DFT results

At the r2SCAN+rVV10 level, the reaction Ca* + 2 HCl(g) + pyridine(g) → Ca vacancy holding 2 H + CaCl2(py)(g) (py = pyridine) at a top Ca atom (originally bonded to 5 O) on bare CaO(100) surface (A = 1.37 nm² per surface cell) (remark: not checked against measurements) shows an overall reaction energy per atom removed of -1.13 eV.

According to r²SCAN, Cd on Ga's site next to a vacancy of Ga in zinc-blende GaP (F-43m) (in its lowest form at each charge) (remark: not checked against measurements) has a relaxation volume (charge -2, Fermi level at the valence band top) of -11.0 Å³, a relaxation volume (charge -2, Fermi level at the conduction band bottom) of -4.9 Å³, a slope of the formation energy with tensile biaxial strain in the (001) plane (charge -2, Fermi level at the valence band top, minimum over orientations) of 8 meV/%, a slope of the formation energy with tensile biaxial strain in the (001) plane (charge -2, Fermi level at the valence band top, maximum over orientations) of 193 meV/%, a slope of the formation energy with tensile strain under uniaxial stress along [110] (charge -2, Fermi level at the valence band top, minimum over orientations) of -25 meV/% and a slope of the formation energy with tensile strain under uniaxial stress along [110] (charge -2, Fermi level at the valence band top, maximum over orientations) of 214 meV/%.

According to r²SCAN, H interstitial at the In-core 90° Shockley partial dislocation in indium phosphide (InP) (F-43m) (Burgers vector 1/6⟨112⟩, line along ⟨110⟩, glide plane (111), core structure: glide set, with the double-period reconstruction, one defect per 16.7 Å of line) has a distance from H to its nearest atom (in the bulk, charge +1) of 1.42 Å and a Löwdin charge of H (in the bulk, charge +1) of -0.02 e.

At the PBEsol on HSE06 geometries level, B on C's site next to S on C's site in C (Fd-3m) (charge 0, spin 1/2, about Cs symmetry, nucleus: C with 4 C at 1.52 to 1.55 Å, 3.92 Å from the atom with the most spin, mean of 2 alike) shows an isotropic ¹³C hyperfine coupling a of 25.6 MHz, an axial ¹³C hyperfine coupling b (A∥ = a + 2b) of 1.27 MHz and a net spin on the atom (in its Voronoi cell) of 0.016 electrons.

At the r2SCAN on r2SCAN+rVV10 geometries level, a surface O atom (bonded to 2 Hf, and to Hf of the adsorbate; 0.1 Å below the adsorbate-free surface's top heavy atom) beside intact adsorbed HfCp(NMe2)3 on fluorinated (001) surface of monoclinic HfO2 with a bridging F coverage of 7.6 nm⁻² (surface concentration Γ = 0.95 nm⁻²) (remark: one of several forms of this termination; the surface is metastable, as it has a lower form) shows a Bader charge of O (ground state) of -1.29 e and a Bader charge of O (with the core hole, counting its charge) of -0.78 e.

At the r2SCAN on HSE06 geometries level, Y-site Cu (Cu_Y) in cubic yttria (charge -1, spin 1/2, on the Y site with 6 O at a mean 2.28 Å, about C1 symmetry, nucleus: O with 1 Cu at 2.07 Å and 3 Y at 2.28 to 2.37 Å, 2.07 Å from the atom with the most spin, mean of 2 alike) (remark: in a test radical the isotropic part was over 25% off the all-electron value) shows an isotropic ¹⁷O hyperfine coupling a of -37.1 MHz and an axial ¹⁷O hyperfine coupling b (A∥ = a + 2b) of -14.3 MHz.

At the HSE level, F on O's site next to Ga on Al's site in theta-Al2O3 (C2/m) (in its lowest form at each charge) (remark: the pair may not be bound; not checked against measurements) shows a transition level above valence band (+1/-1) of 5.20 eV, a pressure coefficient of the transition level's height above the valence band (+1/-1) of 11 meV/GPa and a pressure coefficient of the transition level's depth below the conduction band (+1/-1) of 34 meV/GPa.

At the HSE level, the S-vacancy pair (S_N–V_Al) in wurtzite aluminum nitride (P63mc) (charge +1, spin 3/2, about Cs symmetry, nucleus: N with 4 Al at 1.89 Å, 2.87 Å from the atom with the most spin, mean of 2 alike) (remark: the ground state is unsure) shows a principal ¹⁴N hyperfine value (smallest in size) of 0.61 MHz, a principal ¹⁴N hyperfine value (middle in size) of 0.64 MHz, a principal ¹⁴N hyperfine value (largest in size) of 2.97 MHz and a core-polarization part of the isotropic ¹⁴N hyperfine coupling of -0.71 MHz.